Computed values

At the PBEsol ΔSCF on r2SCAN+rVV10 geometries level, a C atom (in C2H6Al; bonded to 3 H and Al; one of 2 alike) of the adsorbed product of the step N-H* + AlMe3 → N-AlMe2* + CH4 on AlN(10-10) fully covered with Al-NH2 and N-H groups (one NH2 per top Al, one H per top N) (1.08 nm⁻² coverage) (remark: its lab check passed, but had no case like this; the product may have lower forms) shows a core-level C 1s binding energy (from the vacuum level of the adsorbate-free surface, calibrated to one measured line) of 287.78 eV. At the PBEsol ΔSCF on r2SCAN+rVV10 geometries level, a Xe atom (no bond to the surface) of reacted XeF2 (split into Xe (with no bond to the surface) and 2 × F (on Si)) on amorphous Si3N4 with 4.3 NH2 and 4.3 NH per nm² (coverage 0.86 per nm²) (remark: its lab check passed, but had no case like this; one small patch, and a learned potential made the glass; the surface is metastable, as it has a lower form; other products may be lower) shows a core-level Xe 3d5/2 binding energy (from the vacuum level of the adsorbate-free surface, calibrated to one measured line) of 675.07 eV. According to a collision-limit estimate on r2SCAN-D4//PBE0-D3(BJ), the gas-phase reaction [InH2Cl]2 → 2 InH2Cl (remark: not checked against measurements) has a log10 of an upper bound on the high-pressure rate constant in s⁻¹ (200 °C) of 3.1, a log10 of an upper bound on the high-pressure rate constant in s⁻¹ (300 °C) of 5.6 and a log10 of an upper bound on the high-pressure rate constant in s⁻¹ (400 °C) of 7.4. According to ωB97M-V without VV10//ωB97X-D3(BJ), gaseous CoHF2 (name: difluorohydridocobalt) (remark: not checked against measurements) has a mean static electronic polarizability of 4.19 Å³. According to GGA-PBEsol, a substitutional gallium atom in alpha-Co has a local moment on the solute of -0.1 μB and a change in the total moment from the defect of -3.0 μB. According to r2SCAN molecular dynamics, one impact of a neutral 25 eV O atom on clean (111) surface of copper (at normal incidence, aiming point 0.1 Å from the highest Cu atom, line of incidence 0.10 Å from surface Cu and 1.36 Å from Cu at a depth of 2.1 Å, substrate at 0 K) (remark: not checked against measurements; one trajectory, not a mean) has a number of the slab's bonds left broken of 0.00. According to PBE0-D3(BJ)//ωB97X-D3(BJ), the gas-phase dissociation SiH3Me → SiH2Me + H (remark: not checked against measurements) has a bond dissociation energy at 0 K of 3.73 eV. According to r2SCAN-D4/SMD//B3LYP-D4, Ge–H bond oxidation in GeH(GeH3)(OH)-H (Ge cluster model) by aqueous HO2⁻ (3 extra explicit H2O, [etchant] = 1 M, multistep oxidation pathway) (remark: this method missed its lab check; no saddle was found, so a constrained structure stands in for it) has a Gibbs energy of the first transition state relative to the separated reactants (Ge-O forms, 25 °C) of 24.0 kJ/mol.